DFT results

With rev-vdW-DF2, we obtain for SiSb4Te7 (space group No. 164) (+2.4% biaxial strain in the (0001) plane, other dimensions held) (remark: doubtful: the gap is so narrow that the bands may be crossed or inverted) a calculated energy band gap of 0.1 eV. With DD-RSH-CAM, we obtain for SrSc2S3O (space group No. 36) a calculated energy band gap of 2.3 eV. With mBEEF, we obtain for C15 ScIr2 a calculated energy band gap of 0.0 eV. Experimentally, it has a band gap of 0 eV (C15, a metal, no gap). With GGA-PBEsol, we obtain for Nb3Cr (space group No. 123) a calculated energy band gap of 0.0 eV. Calculations on C4Cl4S3 (space group No. 2) (at 2 GPa) with rev-vdW-DF2 yield a calculated energy band gap of 1.7 eV. Calculations on Y4CoCuPd (space group No. 10) with HSEsol+SOC yield a calculated energy band gap of 0.0 eV. Calculations on Ag2InGaGeO6 (space group No. 5) with HSE yield a calculated energy band gap of 2.2 eV. With HSE, we obtain for Ni2Ag2Sn3 (space group No. 38) a calculated energy band gap of 0.0 eV. Calculations on Ta2Cr3Ni (space group No. 166) with r²SCAN yield a calculated energy band gap of 0.0 eV. Calculations on WReS2Se2 (space group No. 156) with r²SCAN yield a calculated energy band gap of 0.0 eV. With PBEsol+DMFT, we obtain for Mn2FeAs (space group No. 216) (+3% biaxial strain in the (110) plane, other dimensions held) a calculated energy band gap of 0.0 eV. With DD-r²SCANH, we obtain for ScSbSe3 (space group No. 11) (+0.8% biaxial strain in the (001) plane) a calculated energy band gap of 1.3 eV. With r²SCAN, we obtain for CsAgAu2Se2 (space group No. 12) (+1.6% biaxial strain in the (001) plane, other dimensions held) a calculated energy band gap of 2.0 eV. Calculations on CsRbAg2Br6 (space group No. 123) (P4/mmm order with 33% unlike pairs) with HSE yield a calculated energy band gap of 0.0 eV. Calculations on CrFe5Pd (space group R3m) with GGA-PBEsol yield a calculated energy band gap of 0.0 eV. With GW (G₀W₀@PBEsol), we obtain for L21 TiCo2Al a calculated energy band gap of 0.0 eV.